Compound	Symmetry	Functional	σ_abs/V for a small spherical nanoparticle in water at λ = 400–700 nm [μm²/μm³]	σ_abs/V for a small spherical nanoparticle in water at λ = 700–1350 nm [μm²/μm³]
Hf8ON2	C2/m	r²SCAN	16	6.1
BaPt2In2	I4/mmm	r²SCAN	24	6.5
Sr3Cu2In9	Immm	r²SCAN	13	4.5
Pd8CuSi2	Immm	r²SCAN	18	4.3